Calculated properties

crystal; symmetry; case; theory; remark; result
Sc2Ag2Cu2InSn; P-4m2; -; DFT-HSE06; -; formation enthalpy -0.35 eV/atom
ScHfNO2; I212121; -1% biaxial strain in the (001) plane; DFT-HSE06; -; "longest Hf bond length in the first coordination shell 2.202 Å; strain component in the direction normal to (001) 0.862 %"
LiGaS2; Amm2; -; SOGGA; -; energy relative to the ordered I-42d structure 130.3 meV per atom
WV3S2Se6; P3m1, no. 156; -; DFT (LDA); doubtful: it includes the strain energy of another functional's geometry; formation enthalpy -0.76 eV/atom
InNi2Al; P4/mmm, no. 123; -; SevenNet-l3i5 (machine-learned potential); -; "elastic stiffness c44 34.39 GPa; Poisson's ratio (Voigt–Reuss–Hill average) 0.399; isotropic aggregate V_P 4.650 km s⁻¹; transverse sound velocity v_t of the polycrystalline aggregate 1.910 km s⁻¹; Debye temperature Θ_D from the average sound velocity 267.1 K"
AlGa; R-3m, no. 166; -1.5% biaxial strain in the (0001) plane, other dimensions held; DFT-PBEsol; -; lowest optical-branch frequency at the BZ center (negative for an imaginary mode) 96.15 1/cm
AsCl3; R-3, no. 148; at 3 GPa; r²SCAN+D3(BJ); without LO-TO splitting; ω_max(Γ) 390 1/cm
Au8Zn2Al; C2/m, no. 12; -2% biaxial strain in the (100) plane; DFT-r2SCAN; -; "DOS within ~0.4 eV of E_F 0.255 states/eV per atom; ΔE vs. the undeformed cell 4.629 meV per atom; average in-plane stress (tensile positive) -1.778 GPa"